Calculated properties

MnV<sub>2</sub>N<sub>3</sub> (Cmcm, orthorhombic)
functional: DFT-r2SCAN
shear modulus: 185 GPa
Young's modulus: 455 GPa

KAuO2 (Pmmm)
functional: DFT-r2SCAN
shear modulus: 25 GPa
Young's modulus: 66 GPa